Computed values

Sr2OI2 [Ibam], +1% biaxial strain in the (100) plane / r2SCAN / longest distance from O to its first shell of neighbours: 2.385 Å / strain normal to the (100) plane: -1.589 %
Hf3S3Se2Te [P3m1] / r2SCAN / calculated band gap: 0.0 eV
cesium lead fluoride (Cs$_2$PbF$_6$) [P-3m1], at 1.5 GPa / r2SCAN / volume: 19 Å³ per atom
lanthanum silver silicide (LaAgSi) [I4$_1$md] / LDA (remark: doubtful: it includes the strain energy of another functional's geometry) / energy of formation: -0.5 eV per atom
manganese germanide (Mn$_2$Ge) [P6$_3$/mmc], (0001) biaxial strain, ε = -1% / WC / calculated band gap: 0.0 eV
La$_2$AuZn$_3$ intermetallic [Pmm2] / HSE03 / volume: 24 Å³ per atom
SrSiN2 [I-42d] / HSE06 / mean electron mass: 0.96 electron masses
lithium silver aluminum sulfide (LiAgAl$_2$S$_4$) [I-4] / LDA / mean electron mass: 0.30 electron masses
Y$_2$AgSn intermetallic [Amm2] / HSE03 / calculated band gap: 0.0 eV
HfAuAl [F-43m] / LAK / volume: 21 Å³ per atom
yttrium ruthenium aluminum silicide (YRu$_2$AlSi) [I4mm] / HSE06 (remark: doubtful: it includes the strain energy of another functional's geometry) / energy of formation: -0.9 eV per atom
sodium gold carbide (NaAuC$_2$) [P4/mmm] / TM / energy of formation: 0.3 eV per atom
rubidium mercury telluride (Rb$_2$HgTe) [Fm-3m] / LDA (remark: doubtful) / hole mass (harmonic mean over directions): 0.734 m_e
Pb$_2$SnS$_2$Te [P-3m1], uniaxial strain ε = -1.2% along [0001] / WC / calculated band gap: 0.0 eV
Zr3TiBi2As2 [P3m1] / PBEsol / elastic constant C33: 168.3 GPa / elastic constant C44: 103.1 GPa / Poisson's ratio (Hill average): 0.272 / longitudinal speed of sound in a polycrystal: 4.684 km/s / transverse speed of sound in a polycrystal: 2.623 km/s / elastic Debye temperature: 312.0 K
Ca$_2$Ni$_4$B$_4$ON [Cmmm] / PET-OMat-S (machine-learned potential) / bulk modulus: 160 GPa